[r²SCAN] tetragonal CoB (cobalt monoboride) in I4₁/amd, No. 141, (112) slab, slab: large: ΔE_F* (r2SCAN) = -0.84 eV
[r²SCAN] rhombohedral Cu₅Sb₂ in R3̄m, No. 166, (0001) slab, slab: large: ΔE_F* (r2SCAN) = 0.28 eV
[r²SCAN] CrSi2-type tantalum digermanide, (112̄1) slab, slab: large: ΔE_F* (r2SCAN) = -2.06 eV
[r²SCAN] GaAl12 in R-3, (13-4-2) surface, slab: large: ΔE_F* (r2SCAN) = -1.51 eV
[r²SCAN] rhombohedral MoZrC₂ in R3̄m, No. 166, (101̄4) slab, slab: large: ΔE_F* (r2SCAN) = -1.74 eV
[r²SCAN] rhombohedral Al₅CuNi₂ in R3̄m, No. 166, slab: large: ΔE_F* (r2SCAN) = -1.63 eV
[r²SCAN] B20 CoGe in P213, (110) surface, slab: large: ΔE_F* (r2SCAN) = -0.54 eV
[r²SCAN] trigonal Pt₈Ni₃Co in P3̄m1, No. 164, (0001) slab, slab: large: ΔE_F* (r2SCAN) = 0.80 eV
[r²SCAN] Zr12Au4C9Bi6 in C2/m, (001) surface: ΔE_F* (r2SCAN) = 0.18 eV
[r²SCAN] tetragonal AlHgPd₂ in P4/mmm, No. 123, (001) slab: ΔE_F* (r2SCAN) = 0.14 eV
[r²SCAN] rhombohedral Cu₄Pd₃ in R3̄m, No. 166, slab: large: ΔE_F* (r2SCAN) = -0.15 eV
[r²SCAN] trigonal Ti₆O₂N in P3̄1m, No. 162, (21̄1̄1) slab: ΔE_F* (r2SCAN) = -3.02 eV
[r²SCAN] rhombohedral PtIrNi₂ in R3̄m, No. 166, (0001) slab: ΔE_F* (r2SCAN) = -1.24 eV
[r²SCAN] hexagonal nickel monotelluride, (101̄1) slab, slab: large: ΔE_F* (r2SCAN) = 0.32 eV
[r²SCAN] tetragonal AgCuTi₂ in P4/nmm, No. 129, (001) slab, slab: large: ΔE_F* (r2SCAN) = -0.50 eV
[r²SCAN] rhombohedral Zr₄Hf₃Au₂N₆ in R3̄m, No. 166, (0001) slab: ΔE_F* (r2SCAN) = -0.02 eV
[r²SCAN] tetragonal Pt₂Ti₉C₈ in I4/mmm, No. 139, (110) slab: ΔE_F* (r2SCAN) = -1.97 eV
[r²SCAN] hexagonal Ir₃Co₂ in P6₃/mmc, No. 194, (101̄0) slab, slab: large: ΔE_F* (r2SCAN) = -0.31 eV
[r²SCAN] orthorhombic Au₂Pt₂IrRu₂ in Pnma, No. 62, (100) slab: ΔE_F* (r2SCAN) = 1.29 eV
[r²SCAN] tetragonal HgTi in P4/nmm, No. 129, (001) slab, slab: large: ΔE_F* (r2SCAN) = -0.14 eV
[r²SCAN] tetragonal Al₈Mn₅ in I4/m, No. 87, (231) slab, slab: large: ΔE_F* (r2SCAN) = -1.26 eV
[r²SCAN] Pt2AuAl in Pmma, (001) surface: ΔE_F* (r2SCAN) = 0.71 eV
[r²SCAN] orthorhombic Rh₃RuP₃ in Pnma, No. 62, (410) slab: ΔE_F* (r2SCAN) = -1.06 eV
[r²SCAN] orthorhombic Al₅Ti₃ in Pmmm, No. 47: ΔE_F* (r2SCAN) = -1.85 eV
[r²SCAN] tetragonal BeTi₃Ge₄Sb₂ in P4/nmm, No. 129, (001) slab: ΔE_F* (r2SCAN) = -0.38 eV
[r²SCAN] Zr25Te48 in P2/m, (001) surface: ΔE_F* (r2SCAN) = -2.54 eV
[r²SCAN] tetragonal Al₈Ru₅ in I4/mmm, No. 139, (110) slab, slab: large: ΔE_F* (r2SCAN) = -1.02 eV
[r²SCAN] Cu3O4 in P-1, (11-1) surface, slab: large: ΔE_F* (r2SCAN) = 0.93 eV
[r²SCAN] orthorhombic Ni₃Te in Cmcm, No. 63, (010) slab, slab: large: ΔE_F* (r2SCAN) = -0.12 eV